{"formula": "orthorhombic molybdenum arsenide (MoAs2)", "sg": "Cmc21", "case": "(110) surface, 9.3 Å film", "xc": "MS1", "density of states within about 0.2 eV of the Fermi level [states/eV per atom]": 0.608}
{"formula": "tetragonal intermetallic Ti5Ga3(101) surface", "sg": "I4/mcm", "case": "11.1 Å film", "xc": "PBEsol", "density of states within about 0.2 eV of the Fermi level [states/eV per atom]": 1.177, "spin polarisation near the Fermi level [%]": -7.80, "largest spin moment on one atom [μB]": 0.596}
{"formula": "hexagonal HfB2(11-20) surface", "case": "10.9 Å film", "xc": "PBEsol", "density of states within about 0.2 eV of the Fermi level [states/eV per atom]": 0.425}
{"formula": "Ni3Ge4", "sg": "C2/m", "case": "(001) surface, 9.3 Å film", "xc": "HSE06", "density of states within about 0.2 eV of the Fermi level [states/eV per atom]": 0.378}
{"formula": "tetragonal intermetallic Sc5SnBi4", "sg": "I4/m", "xc": "r²SCAN+SOC", "density of states within about 0.2 eV of the Fermi level [states/eV per atom]": 0.261}
{"formula": "MoP2", "sg": "Cmc21", "case": "(100) surface, 7.8 Å film", "xc": "r²SCAN+rVV10", "density of states within about 0.2 eV of the Fermi level [states/eV per atom]": 0.723}
{"formula": "cubic intermetallic TiRhCoZn(110) surface", "sg": "F-43m", "case": "8.3 Å film", "xc": "HSE06", "density of states within about 0.2 eV of the Fermi level [states/eV per atom]": 0.395}
{"formula": "tetragonal intermetallic Zr4PtGa(100) surface", "sg": "I422", "case": "6.7 Å film", "xc": "r2SCAN", "density of states within about 0.2 eV of the Fermi level [states/eV per atom]": 0.875}
{"formula": "tetragonal intermetallic MgCe2Ni2(100) surface", "sg": "P4/mbm", "case": "3.7 Å film", "xc": "PBEsol+SOC", "density of states within about 0.2 eV of the Fermi level [states/eV per atom]": 3.296, "largest spin moment on one atom [μB]": 0.863, "largest orbital moment on one atom, in size [μB]": 0.754}
{"formula": "orthorhombic intermetallic FePt3Ni4(010) surface", "sg": "Immm", "case": "7.5 Å film", "xc": "r²SCAN+rVV10", "density of states within about 0.2 eV of the Fermi level [states/eV per atom]": 0.910, "spin polarisation near the Fermi level [%]": -66.32, "largest spin moment on one atom [μB]": 3.516}
{"formula": "tetragonal intermetallic Ag4Al(100) surface", "sg": "I4/m", "case": "9.5 Å film", "xc": "r2SCAN", "remark": "doubtful", "density of states within about 0.2 eV of the Fermi level [states/eV per atom]": 0.311}
{"formula": "tetragonal zirconium tantalum nitride (Zr4TaN4)", "sg": "I4/m", "case": "(001) surface, 6.9 Å film", "xc": "HSE06", "density of states within about 0.2 eV of the Fermi level [states/eV per atom]": 0.388}
{"formula": "ErTl", "sg": "Pm-3m", "xc": "HLE17", "density of states within about 0.2 eV of the Fermi level [states/eV per atom]": 4.018, "mean Fermi velocity [10⁵ m/s]": 1.047, "spin polarisation near the Fermi level [%]": -86.55, "largest spin moment on one atom [μB]": 2.144}
{"formula": "AgCu3", "sg": "Imma", "case": "(001) surface, 14.7 Å film", "xc": "HSE06", "remark": "doubtful", "density of states within about 0.2 eV of the Fermi level [states/eV per atom]": 0.222}
{"formula": "Mg3La3Ir2Au", "sg": "P-62m", "case": "(10-10) surface, 13.1 Å film", "xc": "PBEsol", "density of states within about 0.2 eV of the Fermi level [states/eV per atom]": 0.634}
{"formula": "Cs2TaBr6", "sg": "Fm-3m", "xc": "HSE06", "remark": "doubtful: the cells may be in different spin or electronic states, so their differences needn't come from the stated change", "density of states within about 0.2 eV of the Fermi level [states/eV per atom]": 1.064}
{"formula": "trigonal intermetallic Sr6Pt2Au", "sg": "P-31m", "xc": "HISS", "density of states within about 0.2 eV of the Fermi level [states/eV per atom]": 0.450}
{"formula": "orthorhombic intermetallic PdAu4Al(010) surface", "sg": "Amm2", "case": "6.0 Å film", "xc": "HISS+SOC", "remark": "doubtful", "density of states within about 0.2 eV of the Fermi level [states/eV per atom]": 0.204}
{"formula": "intermetallic Au6Cu5In", "case": "(001) surface slab, about 13 Å thick ({110} on the underlying cubic axes), with Ni for the outermost Au", "xc": "r2SCAN", "density of states within about 0.2 eV of the Fermi level [states/eV per atom]": 0.448}
{"formula": "monoclinic intermetallic VMo4(010) surface", "sg": "C2/m", "case": "6.6 Å film", "xc": "PBEsol", "density of states within about 0.2 eV of the Fermi level [states/eV per atom]": 1.109}
{"formula": "TiSiSb", "case": "(100) surface slab, about 9 Å thick (on the ordered crystal's own axes), with Zr for the outermost Ti", "xc": "r2SCAN", "density of states within about 0.2 eV of the Fermi level [states/eV per atom]": 0.613}
{"formula": "tetragonal intermetallic BaSr2Zn(110) surface", "sg": "P4mm", "case": "8.5 Å film", "xc": "r²SCAN+SOC", "remark": "doubtful", "density of states within about 0.2 eV of the Fermi level [states/eV per atom]": 1.324}
{"formula": "rhombohedral intermetallic Sc2Zr3Zn2(11-20) surface", "sg": "R3m", "case": "4.8 Å film", "xc": "HSE03", "remark": "doubtful: the average over energy may be far from the value at the Fermi level itself, and can even change the other way", "density of states within about 0.2 eV of the Fermi level [states/eV per atom]": 1.058}
{"formula": "Sc5IrIn4", "sg": "P4/mmm", "xc": "PBEsol", "remark": "doubtful: the k-mesh, or the interpolation on it, may be too coarse", "density of states within about 0.2 eV of the Fermi level [states/eV per atom]": 0.635}
{"formula": "Au2InSn", "sg": "R3m", "xc": "PBEsol", "density of states within about 0.2 eV of the Fermi level [states/eV per atom]": 0.377, "mean Fermi velocity [10⁵ m/s]": 10.29, "shear modulus (Hill average) [GPa]": 8.54, "Young's modulus (Hill average) [GPa]": 24.66, "elastic constant C11 [GPa]": 79.33, "elastic constant C12 [GPa]": 72.99}
{"formula": "TbRu2P2", "sg": "I4/mmm", "xc": "r2SCAN", "density of states within about 0.2 eV of the Fermi level [states/eV per atom]": 0.535, "spin polarisation near the Fermi level [%]": -34.32, "largest spin moment on one atom [μB]": 5.983}
{"formula": "ScIrCoIn", "sg": "F-43m", "xc": "HSE06", "density of states within about 0.2 eV of the Fermi level [states/eV per atom]": 0.149}
{"formula": "tetragonal intermetallic Ni3Fe(100) surface", "sg": "P4/nmm", "case": "6.1 Å film", "xc": "BLYP", "density of states within about 0.2 eV of the Fermi level [states/eV per atom]": 1.402, "spin polarisation near the Fermi level [%]": -76.27, "largest spin moment on one atom [μB]": 2.932}
{"formula": "trigonal cesium bismuth fluoride (Cs2BiF6)", "sg": "P-3m1", "case": "(10-10) surface, 11.2 Å film", "xc": "HSE06", "remark": "doubtful: the average over energy may be far from the value at the Fermi level itself, and can even change the other way", "density of states within about 0.2 eV of the Fermi level [states/eV per atom]": 0.520}
{"formula": "orthorhombic niobium iridium boride (NbIrB3)", "sg": "Cmcm", "xc": "mBEEF", "density of states within about 0.2 eV of the Fermi level [states/eV per atom]": 0.260}
{"formula": "intermetallic Ca2Cu2Ga", "case": "(100) surface slab, about 8 Å thick, with Mg for the outermost Ca", "xc": "PBEsol", "density of states within about 0.2 eV of the Fermi level [states/eV per atom]": 0.484}
{"formula": "tetragonal intermetallic Ag5Cu", "sg": "P4/mmm", "xc": "PBEsol", "density of states within about 0.2 eV of the Fermi level [states/eV per atom]": 0.272, "shear modulus (Hill average) [GPa]": 29.94, "Young's modulus (Hill average) [GPa]": 83.14, "elastic constant C11 [GPa]": 169.4, "elastic constant C12 [GPa]": 86.19, "elastic constant C13 [GPa]": 117.7}